DFT results

| formula | space group | theory | average DOS within approximately ±0.4 eV of the Fermi level [states/eV per atom] |
|---|---|---|---|
| Hf₅IrNi₂ | Fmmm, #69 | HSE | 0.689 |